Experiment gives GaP (F-43m) a band gap of 2.26 eV (zinc blende, indirect). HSE06 predicts that gallium(III) phosphide has a calculated band gap of 2.28 eV.
In the lab, GeTe (R3m) shows an optical gap of 0.8 eV (crystalline, approximate absorption edge, probably Burstein-shifted above the true gap). HSE06@PBE predicts that β-germanium monotelluride has a calculated band gap of 0.36 eV.
PBE0@PBE gives LaLuO2S (space group P3m1) (-0.75% biaxial strain in the (0001) plane) a calculated band gap of 4.75 eV.
PBE gives MoAl (space group R-3m) a calculated band gap of 0.00 eV.
optB88-vdW predicts that VScBr₆ (space group No. 162) (-2% strain applied along the [11̄00] axis) has a calculated band gap of 0.00 eV.
PBEsol predicts that NiTi₃Si₄ (space group No. 6) (at 7.5 GPa) has a calculated band gap of 0.00 eV.
In experiments on Mg0.5Zn0.5O (alloy), the band gap is 4.5 eV (film). PBE+D3 gives ordered Mg₀.₅Zn₀.₅O (space group No. 156) a calculated band gap of 1.87 eV.
PBEsol gives Ni4GeSi3 (space group Pm) (-1.5% biaxial strain in the (001) plane) a calculated band gap of 0.00 eV.
PBEsol predicts that ordered GaAs₀.₄Sb₀.₆ (space group No. 160) (+2% biaxial strain in (0001), no Poisson relaxation) has a calculated band gap of 0.00 eV.
GW (G₀W₀@PBE) predicts that GeSi₂ (space group No. 164) has a calculated band gap of 0.83 eV.
HSE06 predicts that AgSbBr4 (space group P3m1) has a calculated band gap of 1.92 eV.
Experimentally, MgO (Fm-3m) at ambient pressure has a band gap of 7.8 eV (direct). PBE0@PBE predicts that magnesia (at 4.5 GPa) has a calculated band gap of 7.59 eV.
vdW-DF predicts that Nb₃TaAsP₃ (space group No. 8) (+3% biaxial strain in (001), no Poisson relaxation) has a calculated band gap of 0.00 eV.
HSE06 gives In2PBr (space group P-6m2) a calculated band gap of 1.08 eV.
PBE gives Ta₂AlScO₈ (space group No. 44) a calculated band gap of 2.73 eV.
GW (G₀W₀@PBE) gives ordered Ge₀.₂₅Si₀.₇₅O₂ (space group No. 12) (+2.25% (010) biaxial strain) a calculated band gap of 5.86 eV.